Simulation summary

Compound  Symmetry  Functional  Result
F6 Ga1 Rb1 Tl2  P2₁/c, no. 14  r2SCAN  theoretical direct gap Eg,dir with spin-orbit coupling included 4.82 eV
Ca1 Ga1 Y1  Pnma, no. 62  r2SCAN  reflectance at 450 nm 50 %; reflectance at 550 nm 55 %; reflectance at 633 nm 54 %; reflectance at 650 nm 55 %